Simulation summary

With ωB97M-V/SMD//B3LYP-D4, we obtain for the reaction in water of the H2PO4⁻ anion with the silicon nitride model compound SiH(OH)2-NHSiH3 to break the Si–N bond (microsolvated by 3 extra waters, 1 mol/L etchant, associative route) (remark: this method missed its lab check; ωB97M-V's Si-N barriers are far below those from measured etch rates) a Gibbs energy barrier at 25 °C (largest rise from the reactants or any minimum reached first) of 58.0 kJ/mol, a log10 of the Eyring rate per bond in s⁻¹ (25 °C, 1 mol/L of etchant) of 2.6 and a log10 of the second-order Eyring rate constant per bond in L mol⁻¹ s⁻¹ (25 °C, dilute limit) of 2.6.
Calculations on the aqueous cleavage of the Hf-N bond of Hf(OH)3-NHHf(OH)3 (a cluster model of the oxidised surface of a nitride of Hf) by HF2⁻ (3 further explicit waters, etchant at 1 mol/L, a path on which the metal first binds the new group) with ωB97M-V/SMD//B3LYP-D4 (remark: this method missed its lab check; rough, as its top isn't a saddle; the metal has fewer neighbors than in many solids, so may react far more easily than its film; the metal may hold too few waters; ωB97M-V's barriers on metals are below measured ones; forms with a further bridge, which can be much lower, were left out) yield a Gibbs energy barrier at 25 °C (largest rise from the reactants or any minimum reached first) of 65.3 kJ/mol and a log10 of the Eyring rate per bond in s⁻¹ (25 °C, 1 mol/L of etchant) of 1.4.
With ωB97M-V/SMD//B3LYP-D4, we obtain for F⁻-mediated splitting of SiF3-NHBH2 (SiBN model cluster) at its Si–N bond under aqueous conditions (microsolvated by 3 extra waters, 1 mol/L etchant, associative route) (remark: this method missed its lab check; ωB97M-V's Si-N barriers are far below those from measured etch rates) a Gibbs energy barrier at 25 °C (largest rise from the reactants or any minimum reached first) of 76.3 kJ/mol, a log10 of the Eyring rate per bond in s⁻¹ (25 °C, 1 mol/L of etchant) of -0.6 and a log10 of the second-order Eyring rate constant per bond in L mol⁻¹ s⁻¹ (25 °C, dilute limit) of 4.9.
Calculations on aqueous-phase rupture of the Ti–N linkage in TiF3-NHTi(OH)3, a molecular model of surface-oxidised titanium nitride, by HF together with H3O⁺ (with 3 extra waters treated explicitly, 1 mol L⁻¹ preassembled etchant, metal first coordinates the incoming group) with ωB97M-V/C-PCM//B3LYP-D4 (remark: this method missed its lab check; the metal has fewer neighbors than in many solids, so may react far more easily than its film; the metal may hold too few waters; ωB97M-V's barriers on metals are below measured ones; forms with a further bridge, which can be much lower, were left out) yield a Gibbs energy barrier at 25 °C (largest rise from the reactants or any minimum reached first) of 34.7 kJ/mol and a log10 of the Eyring rate per bond in s⁻¹ (25 °C, 1 mol/L of preassociated etchant) of 6.7.
Calculations on the aqueous cleavage of the Ti-O bond of Ti(OH)F2-OTi(OH)3 (a cluster model of TiO2) by HF2⁻ (3 further explicit waters, etchant at 1 mol/L, an alternative to the lowest path found, a path on which the metal first binds the new group) with LC-ωPBE-D3(BJ)/SMD//B3LYP-D4 (remark: this method missed its lab check; the metal has fewer neighbors than in many solids, so may react far more easily than its film; the metal may hold too few waters; ωB97M-V's barriers on metals are below measured ones; forms with a further bridge, which can be much lower, were left out) yield a Gibbs energy barrier at 25 °C (largest rise from the reactants or any minimum reached first) of 56.9 kJ/mol.
With PBE0-D3(BJ)/SMD//B3LYP-D4, we obtain for the aqueous cleavage of the Ge-Ge bond of GeH2(GeH3)-GeH3 (a cluster model of germanium) by OH⁻ (6 further explicit waters, etchant at 1 mol/L, direct path with no adduct) (remark: this method missed its lab check; ωB97M-V's barriers for Ge and SiGe are far above those from measured etch rates) a Gibbs energy barrier at 25 °C (largest rise from the reactants or any minimum reached first) of 103.8 kJ/mol and a log10 of the Eyring rate per bond in s⁻¹ (25 °C, 1 mol/L of etchant) of -5.4.
With r2SCAN-D4/SMD//B3LYP-D4, we obtain for Si-H bond oxidation of an edge Si(OH)-H on an H-terminated ten-silicon cage cluster representing Si(100), by aqueous H2O2 with HF (microsolvated by 3 additional waters, 1 M etchant with its components preassociated, oxidation via a stepwise route) (remark: this method missed its lab check) a Gibbs energy barrier at 25 °C (largest rise from the reactants or any minimum reached first) of 63.7 kJ/mol and a log10 of the Eyring rate per bond in s⁻¹ (25 °C, 1 mol/L of preassociated etchant) of 1.6.
Calculations on cleavage of the Si-C bond in SiF3-C2H5 by aqueous F⁻, a cluster model for as-deposited and plasma-treated low-k dielectrics (3 additional explicit H₂O, etchant at 1 mol L⁻¹, alternative pathway (associative) rather than the lowest found) with r2SCAN-D4/SMD//B3LYP-D4 (remark: this method missed its lab check) yield a Gibbs energy barrier at 25 °C (largest rise from the reactants or any minimum reached first) of 125.0 kJ/mol.